Task: estimate the GFN1-xTB (tight binding) result for Pt3S4Se4Sn (P3m1, No. 156) (1 GPa).
Answer: volume 17.2 Å³ per atom

Task: estimate the HSE06 result for CdGeK2SSe3 (P2, No. 3).
Answer: density 3.999 g/cm³, mean distance to the nearest neighbour 2.624 Å, lattice constant a 6.808 Å, lattice constant b 8.060 Å, lattice constant c 8.055 Å and β of the conventional cell 90.13 °

Task: estimate the OFR2 result for CrHf2Ni (P4/mmm, No. 123).
Answer: formation energy -0.18 eV per atom

Q: What does r2SCAN+SOC give for Y4SeTe5 (C2/m) (+2.4% biaxial strain in the (010) plane)?
A: The density of states within about 0.2 eV of the Fermi level is 0.077 states/eV per atom.

Task: estimate the PBEsol result for BiIn2PbZr12 (Fm-3, No. 202).
Answer: formation energy -0.26 eV per atom

Q: What does r2SCAN give for AlNb3TiW3 (R3, No. 146) (ε_[11-20] = -0.75%, uniaxial)?
A: The lattice constant c is 8.860 Å, the density is 11.34 g/cm³, the mean distance to the nearest neighbour is 2.611 Å, the shortest distance from Ti to its first shell of neighbours is 2.828 Å, the longest distance from Ti to its first shell of neighbours is 2.862 Å and the mean transverse strain is 0.223 %.

Task: estimate the LDA result for C16H10HgN4S4 (C2, No. 5).
Answer: mean electron effective mass 0.76 electron masses

Q: What does WC give for C2SSbZr4 (P-6m2, No. 187) (remark: doubtful: it includes the strain energy of another functional's geometry)?
A: The formation energy is -1.20 eV per atom.

Q: What does r2SCAN give for Al2N4SnZn (Pm, No. 6)?
A: The density is 5.118 g/cm³, the mean distance to the nearest neighbour is 1.918 Å, the lattice constant a is 5.283 Å, the lattice constant b is 3.237 Å, the lattice constant c is 5.579 Å and the β of the conventional cell is 90.01 °.

As measured, As2Se3 (amorphous) has an optical gap of 1.76 eV (298 K, Tauc gap).
Q: What does r2SCAN+D3(BJ) give for As2Se3 (arsenic(III) selenide) (C2/m, No. 12)?
A: The calculated band gap is 0.76 eV.

Q: What does SevenNet-0 (machine-learned potential) give for GaNiRu2Y4 (R-3m, No. 166)?
A: The lowest optical phonon at the zone centre (negative if imaginary) is 41.36 cm⁻¹.

When MnB (Pnma) is measured, the band gap is 0 eV (a metal, no gap).
Q: What does PBEsol+DMFT give for MnB (manganese monoboride) (I4_1/amd, No. 141)?
A: The calculated band gap is 0.00 eV.

Task: estimate the mTASK result for Sn2ZrPbO6 (P4mm) (at 5 GPa) (remark: doubtful).
Answer: hole mass (harmonic mean over directions) 0.765 m_e

Q: What does HSE06 give for CsLaTe2 (P6_3/mmc, No. 194)?
A: The calculated smallest direct gap is 2.721 eV.

Task: estimate the HSE06+D3 result for FH6NSi (R3m, No. 160).
Answer: calculated band gap 6.64 eV

Task: estimate the PBEsol result for BaO6SrZr2 (R3m, No. 160) (5 GPa).
Answer: lattice constant a 5.819 Å, lattice constant c 14.29 Å, density 5.987 g/cm³, mean distance to the nearest neighbour 2.192 Å, shortest distance from Sr to its first shell of neighbours 2.732 Å and longest distance from Sr to its first shell of neighbours 2.732 Å